First-principles data

compound & space group & system & method & remark & substitution energy E_sub [eV] \\
\hline
monoclinic Sc5SiS5 & C2/m & hafnium-for-scandium substitution (site 1 of 3), 1/20 substitution & PET-MAD-S 1.6 (machine-learned potential) & - & 0.85 \\
cubic yttrium nickel oxide Y2Ni2O7 & Fd-3m & nitrogen-for-oxygen substitution (next to 2 Ni), 1/28 substitution & vdW-DF & doubtful: it includes the strain energy of another functional's geometry & 3.52 \\
hexagonal Zr-Ni-Au-Al compound ZrNiAuAl & P-6m2 & palladium-for-nickel substitution, 1/8 substitution & HSE06 & - & -0.73 \\
triclinic Hf4S4SeTe3 & P1 & phosphorus-for-tellurium substitution (site 3 of 3), 1/6 substitution & optB88-vdW & doubtful: it includes the strain energy of another functional's geometry & 0.75 \\
orthorhombic Hg4SSe2Te & Pmm2 & iodine-for-selenium substitution, 1/8 substitution & vdW-DF3-opt1 & doubtful: it includes the strain energy of another functional's geometry & -0.28 \\
Mo3VS3Te5 & P1 & Bi substituting for Mo (site 1 of 3), 1 in 6 & optB88-vdW & doubtful: it includes the strain energy of another functional's geometry & 3.55 \\
gamma-CuMoO4 & - & chromium-for-copper substitution (site 2 of 3), 1/6 substitution & HSE06 & doubtful: the cell isn't fully relaxed & -3.31 \\
hexagonal titanium molybdenum tantalum sulfide TiMo2TaS8 & P-6m2 & iron-for-molybdenum substitution, 1/6 substitution & MACE-MPA-0 (machine-learned potential) & doubtful: it includes the strain energy of another functional's geometry & 2.33 \\
BaMgS2O8 & R-3 & Se substituting for S, 1 in 8 & PBEsol & - & 3.58 \\
monoclinic bismuth indium selenide Bi3InSe6 & P2_1/m & sulfur-for-selenium substitution (site 2 of 6), 1/24 substitution & rVV10 & doubtful: it includes the strain energy of another functional's geometry & -0.17 \\
monoclinic Nb2O2F3 & C2/c & nitrogen-for-oxygen substitution, 1/8 substitution & r2SCAN & - & 2.51 \\
tetragonal scandium rhodium cobalt boride ScRh2CoB & P4/mmm & manganese-for-rhodium substitution, 1/12 substitution & SevenNet-l3i5 (machine-learned potential) & - & 1.02 \\
monoclinic La-Pt-Ga compound La3Pt4Ga4 & C2/m & gold-for-platinum substitution (6-fold site), 1/12 substitution & r2SCAN & - & 0.98 \\
Cr2GaC MAX phase & - & yttrium-for-chromium substitution, 1/16 substitution & r2SCAN & doubtful & -1.64 \\
B20 PdAl & - & tin-for-aluminum substitution, 1/16 substitution & PET-MAD-S 1.6 (machine-learned potential) & - & 1.23 \\
wurtzite-stannite Cu2CdSiS4 & - & tellurium-for-sulfur substitution (site 2 of 3), 1/16 substitution & LDA & doubtful: it includes the strain energy of another functional's geometry & 1.53 \\
tetragonal cobalt iridium silicide CoIrSi4 & P4/mmm & copper-for-iridium substitution, 1/4 substitution & PBEsol & - & 1.55 \\
monoclinic Mg3Cd3S5Se & Pm & bismuth-for-magnesium substitution (site 3 of 3), 1/6 substitution & r2SCAN & - & 4.31 \\
tetragonal Sc-Ru-In compound Sc4Ru3In & P4/mmm & titanium-for-scandium substitution, 1/16 substitution & HSE06 & - & -0.02 \\
hexagonal lanthanum nickel indium sulfide La3NiInS7 & P6_3 & antimony-for-sulfur substitution (site 1 of 3), 1/14 substitution & r2SCAN & not the ground state & 4.21 \\
MnGaGe & P4/nmm & In substituting for Ga, 1 in 8 & HSE06 & - & 0.26 \\
RuRhNiAl3 & P4mm & Cd substituting for Al (next to 6 Al, 4 Ni and 4 Ru), 1 in 12 & LDA & doubtful: it includes the strain energy of another functional's geometry & 2.25 \\
monoclinic Tl2TeCl2Br4 & C2/m & lead-for-thallium substitution, 1/8 substitution & r2SCAN & - & 1.09 \\
trigonal Ag-Cu compound Ag2Cu & P-3m1 & nickel-for-silver substitution (site 2 of 3), 1/24 substitution & r2SCAN & - & 0.75 \\